{"compound": "a-InGaZnO (In:Ga:Zn = 3:2:1)", "system": "In atom (bonded to 6 O; 3.87 Å from the defect) at an O vacancy with one H 6.8 Å away (charge +1; as H on metal; the missing O was bonded to 2 In, 1 Ga and 1 Zn; the metals nearest to the vacant site are Zn at 1.9 Å, In at 1.9 Å, Ga at 2.3 Å, In at 2.5 Å and In at 3.4 Å)", "method": "LAK on r2SCAN geometries", "remark": "such values missed their lab check, which had only other elements; a learned potential made the glass; includes a lasting rearrangement of the glass", "quadrupole coupling C_Q of ¹¹⁵In [MHz]": -225}
{"compound": "fourth transition state in the aqueous cleavage of the Si-Si bond of SiF3-Si(SiH3)2GeH3 (a cluster model of SiGe) by HF2⁻", "system": "3 further explicit waters, etchant at 1 mol/L, associative path; at this point: H transfer", "method": "ωB97M-V/SMD//B3LYP-D4", "intrinsic atomic orbital charge on the central Si [e]": 2.10, "intrinsic atomic orbital charge on the leaving Si [e]": -0.36}